Computed values

Q: What does r2SCAN+rVV10 give for C14H11ClN2OS [P-1]?
A: The mean Bader basin volume (C) is 10.1 Å³, the mean Bader basin volume (H) is 5.8 Å³, the mean Bader basin volume (O) is 16.8 Å³, the mean Bader basin volume (N) is 14.3 Å³, the mean Bader basin volume (S) is 31.2 Å³ and the mean Bader basin volume (Cl) is 29.4 Å³.

Task: estimate the r²SCAN result for SrPd4P6 [C2/c].
Answer: energy of formation -0.67 eV per atom

Q: What does r²SCAN give for Y2Ag3BiSe6 [C2/m]?
A: The mean Bader basin volume (Ag) is 20.0 Å³, the mean Bader basin volume (Y) is 15.3 Å³, the mean Bader basin volume (Bi) is 23.2 Å³ and the mean Bader basin volume (Se) is 29.9 Å³.

Q: What does r2SCAN with spin–orbit coupling give for Cs2SbBr5 [I4mm]?
A: The r2SCAN gap with the coupling is 2.71 eV.

Q: What does r²SCAN give for PtCrHfO6 [P42nm]?
A: The mean spins with what they induce (Cr) is 2 μB.

Q: What does r2SCAN+rVV10 give for C10H13N3O [P-1]?
A: The energy above hull is 176 meV/atom, the cohesive energy is 4.75 eV/atom and the density is 1.38 g/cm³.

Task: estimate the r²SCAN result for Pd3Pb2As [Cmc21].
Answer: resistivity times mean free path along worst axis 27.2 ×10⁻¹⁶ Ω m²

Q: What does r²SCAN give for Sc2HfZrAs4 [P2/m]?
A: The mean Bader basin volume (Sc) is 11.0 Å³, the mean Bader basin volume (Hf) is 14.2 Å³, the mean Bader basin volume (Zr) is 14.4 Å³ and the mean Bader basin volume (As) is 27.7 Å³.

Task: estimate the r²SCAN result for CuSnP2 [I-42d].
Answer: band centre from the Fermi level (filled shells, P 3p) -3.14 eV

Q: What does r2SCAN+rVV10 give for C10H6Cl6CuN2 [C2/c]?
A: The electron density of states mass is 13 m_e, the effective density of conduction states at 300 K is 1.1e+21 per cm³, the distance to the next conduction band of its spin is 0.00 eV, the hole mass is 10 m_e, the hole density of states mass is 7.5 m_e and the effective density of valence states at 300 K is 5.2e+20 per cm³.

Q: What does r²SCAN give for ZrSiAs [Pnma]?
A: The absorption of a small sphere in water (400 to 700 nm) is 8.2 μm²/μm³ and the absorption of a small sphere in water (700 to 1350 nm) is 4.6 μm²/μm³.

Task: estimate the r²SCAN result for Cu4Ag3 [I4/mmm].
Answer: energy of formation 0.06 eV per atom

Task: estimate the r²SCAN result for TlGeBrF6 [P1].
Answer: field gradient Vzz (Br) -52.9 ×10²¹ V/m², field gradient's asymmetry (Br) 0.92, quadrupole coupling size (Br) 395 MHz and highest NQR line (Br) 223 MHz

Task: estimate the r2SCAN+rVV10 shifted to the HSE06 gap result for BaHfCl6 [C2/c].
Answer: refractive index at long wavelengths 1.82, electronic permittivity 3.31, refractive index at 589 nm 1.85, birefringence at long wavelengths 0.028, birefringence at 589 nm 0.032 and Abbe number 33

Task: estimate the r²SCAN result for Ni2PdPtGe2 [P4mm].
Answer: unscreened plasma energy of free electrons 3.47 eV, least unscreened plasma energy over polarisations 3.13 eV, lowest plasmon 17.77 eV, sunlight absorbed by an opaque piece 44 %, daylight through a 10 nm film 25 % and width of hyperbolic range 0.00 eV

Q: What does r²SCAN give for V2PtN [P63/mmc]?
A: The interband ε2 (0.5 eV) is 63, the interband ε2 (0.75 eV) is 63, the interband ε2 (1 eV) is 49, the interband ε2 (1.25 eV) is 41, the interband ε2 (1.5 eV) is 36 and the interband ε2 (2 eV) is 43.

Task: estimate the r²SCAN result for Mg4Pd3Pt [R-3m].
Answer: states at the Fermi level per eV per atom of its element (Pd 4d) 0.21 and states at the Fermi level per eV per atom of its element (Pt 5d) 0.24

Task: estimate the r²SCAN result for Ca2Pt4CuGe3 [P-4m2].
Answer: nearest neighbours (Pt–Ge) 2.42 Å, nearest neighbours (Pt–Cu) 2.52 Å and nearest neighbours (Ca–Pt) 3.16 Å

Q: What does r²SCAN give for ScMg14Zn [P4/mmm]?
A: The bulk modulus is 42 GPa.

Q: What does r²SCAN give for Ag2Au2Ga [Cmcm]?
A: The electrons per atom (filled shells, Ga 4p) is 2.4 and the band centre from the Fermi level (filled shells, Ga 4p) is -3.80 eV.

Q: What does r2SCAN with spin–orbit coupling give for RbAuZrTe3 [P21/m]?
A: The valence spin splitting is 0.00 meV, the valence spin splitting coefficient α is 0.00 eV Å, the conduction spin splitting is 0.00 meV and the conduction spin splitting coefficient α is 0.00 eV Å.

Q: What does r²SCAN give for Ba6Au5Bi [Immm]?
A: The mean Bader basin volume (Ba) is 28.0 Å³, the mean Bader basin volume (Au) is 37.3 Å³ and the mean Bader basin volume (Bi) is 45.3 Å³.

Q: What does r²SCAN give for Sr2LaF7 [R3m]?
A: The energy of formation is -4.28 eV per atom.

Q: What does r²SCAN give for Y2Ni3PdAs4 [P-4m2]?
A: The band centre from the Fermi level (filled shells, As 4s) is -12.08 eV, the electrons per atom (filled shells, As 4p) is 3.7 and the band centre from the Fermi level (filled shells, As 4p) is -4.54 eV.